First-principles data

## amorphous InGaZnO4, O atom (neighbours In at 2.04 Å (which has 4 O), In at 2.06 Å (5 O), In at 2.24 Å (6 O); 3.23 Å from the defect) at an O vacancy (charge +1; the missing O was bonded to 3 In and 1 Zn; nearest metals Zn at 1.8 Å, In at 2.0 Å, In at 2.3 Å, In at 2.5 Å and Ga at 3.6 Å)
DFT (r2SCAN) results
remark: a learned potential made the glass; this form is never the stable one in HSE06
spin-up minus spin-down s-electron count in the atomic PAW sphere: 0.004 electrons
p-orbital spin population in the atom's PAW sphere: 0.060 electrons